Q: What does PET-MAD, harmonic, on a structure that the potential relaxed and DFT didn't give for SrSnNbN3 in Pbcn?
A: The lowest Γ-point optical phonon frequency from a machine-learned potential (negative if imaginary) is 19 1/cm, the highest Γ-point phonon frequency without LO-TO splitting (machine-learning potential) is 860 1/cm, the lowest vibrational wavenumber among modes that double the unit cell (machine-learned force field, negative when imaginary) is 13 1/cm, the frequency of the most unstable phonon mode with a machine-learned interatomic potential (negative, or 0 if all modes are stable) is 0 1/cm, the highest phonon frequency from a machine-learned interatomic potential is 864 1/cm and the average phonon frequency from a machine-learning interatomic potential is 310 1/cm.

Q: What does r2SCAN+rVV10 give for Cu2PF in P-1?
A: The crystal density is 5.70 g/cm³, the E_hull (compound itself excluded from the hull) is 75 meV per atom, the cohesive energy of the solid is 4.02 eV atom⁻¹ and the total density of states (TDOS) at E_F is 0.27 per eV per atom.